cubic LaMg2Al (space group F-43m) by DFT (r2SCAN) -> perceptual lightness L* 84, a* -2, CIELAB b* -5, C* 6
CoAsTe (space group P21/c) by DFT (r2SCAN) -> perceptual lightness L* 78, a* 0.00, CIELAB b* -1, C* 1
rhombohedral SrMgAg4Sn2 (space group R-3m) by DFT (r2SCAN) -> perceptual lightness L* 80, a* 1, CIELAB b* 0.00, C* 1
orthorhombic SrZnAl (space group Cmce) by DFT (r2SCAN) -> perceptual lightness L* 79, a* 8, CIELAB b* 31, C* 32
trigonal Ca2Zn6Sn (space group P-3m1) by DFT (r2SCAN) -> perceptual lightness L* 87, a* 2, CIELAB b* 5, C* 6
monoclinic BaAu3Bi (space group C2/m) by r2SCAN+rVV10 -> perceptual lightness L* 78, a* 3, CIELAB b* 5, C* 6
cubic ScRhPdAl (space group F-43m) by DFT (r2SCAN) -> perceptual lightness L* 68, a* 13, CIELAB b* -1, C* 13
tetragonal Sc2AgAu (space group P4/mmm) by DFT (r2SCAN) -> perceptual lightness L* 64, a* 15, CIELAB b* 3, C* 15
tetragonal Zr2Ru (space group P4/mmm) by DFT (r2SCAN) -> perceptual lightness L* 79, a* 0.00, CIELAB b* 2, C* 2
monoclinic SrIrAl11 (space group C2/m) by DFT (r2SCAN) -> perceptual lightness L* 88, a* 0.00, CIELAB b* 1, C* 1
CaMg3In2 (space group C2/m) by DFT (r2SCAN) -> perceptual lightness L* 87, a* -1, CIELAB b* 0.00, C* 1
tetragonal Ag4Au4Ga (space group I4/mmm) by DFT (r2SCAN) -> perceptual lightness L* 90, a* 0.00, CIELAB b* 17, C* 17
hexagonal Y3PtGa5 (space group P-62m) by DFT (r2SCAN) -> perceptual lightness L* 79, a* 2, CIELAB b* 0.00, C* 2
PuAu2Zn3 (space group P6/mmm) by DFT (r2SCAN) -> perceptual lightness L* 82, a* 2, CIELAB b* 8, C* 8
orthorhombic LaScZn10 (space group Pmmm) by DFT (r2SCAN) -> perceptual lightness L* 80, a* 2, CIELAB b* -3, C* 3
Mo4Co3 (space group P6/mmm) by DFT (r2SCAN) -> perceptual lightness L* 84, a* 1, CIELAB b* 4, C* 4
NiIr2Pt (space group I-4m2) by DFT (r2SCAN) -> perceptual lightness L* 89, a* -1, CIELAB b* 1, C* 1
rhombohedral La3Ir7Cu2 (space group R-3m) by DFT (r2SCAN) -> perceptual lightness L* 83, a* 1, CIELAB b* 5, C* 5
hexagonal Y3IrCu2Al3 (space group P-62m) by DFT (r2SCAN) -> perceptual lightness L* 75, a* -5, CIELAB b* 5, C* 7
Sr2Pd2Cu (space group Immm) by DFT (r2SCAN) -> perceptual lightness L* 72, a* 3, CIELAB b* 2, C* 3
orthorhombic Nb2BN (space group Cmcm) by DFT (r2SCAN) -> perceptual lightness L* 74, a* 3, CIELAB b* 1, C* 3
tetragonal CaAg2BiSb (space group P4/nmm) by r2SCAN+rVV10 -> perceptual lightness L* 72, a* 1, CIELAB b* -7, C* 7
monoclinic Ca2Ir2Al3 (space group C2/m) by DFT (r2SCAN) -> perceptual lightness L* 75, a* -1, CIELAB b* 4, C* 4
monoclinic La3Al2Ge4 (space group C2/m) by DFT (r2SCAN) -> perceptual lightness L* 76, a* 5, CIELAB b* 9, C* 10